r²SCAN gives a (0 1 0)-oriented surface of orthorhombic HfZr$_2$N$_3$ (Immm) (9.1 Å film) a work function of 1.94 eV.
Measurements on NiSi2 (Fm-3m) find a work function of 5.03 eV. GGA-PBEsol predicts that a (1 0 0)-oriented surface of tetragonal NiSi$_2$ (nickel disilicide) (I4/mcm) (5.5 Å film) has a work function of 4.82 eV.
WC predicts that a (1 1 0)-oriented surface of orthorhombic Ti$_2$CuAl (Pmmm) (6.9 Å film) has a work function of 4.32 eV.
PW91 gives a 2D form of Ta$_4$SeS (remark: doubtful) a work function of 3.72 eV.
GGA-PBE gives a (100) thin film of Ti$_2$WSi$_6$ (about 8 Å thick ({001} on the underlying tetragonal axes), with Al for the outermost Si) a work function of 3.35 eV.
optB88-vdW gives a (0 1 0)-oriented surface of monoclinic MgSb$_2$ (P2$_1$/m) (4.0 Å film) a work function of 4.17 eV.
In experiments on As (R-3m), the work function is 3.75 eV (polycrystal, not well substantiated, photoelectric). HSE predicts that a (11$\bar{2}$0)-oriented surface of gray arsenic (17.1 Å film) has a work function of 4.88 eV.
GGA-PBE predicts that a 2D form of monoclinic HfTiS$_2$Se$_2$ (P2/m) (2 layers) has a work function of 5.52 eV.
rev-vdW-DF2 gives a 2D form of trigonal NbBiCl (P3m1) (4 layers) a work function of 4.07 eV.
DFT-LDA predicts that a (11$\bar{2}$0)-oriented surface of rhombohedral Ge$_5$Si$_2$C$_3$ (R3m) (5.2 Å film) has a work function of 4.79 eV.
WC gives the (11-20) surface of MgZr (R-3m) (10.6 Å film) a work function of 3.44 eV.
GGA-PBEsol predicts that a (1 0 0)-oriented surface of orthorhombic Ag$_2$PdSn (Pmn2$_1$) (4.7 Å film) has a work function of 4.43 eV.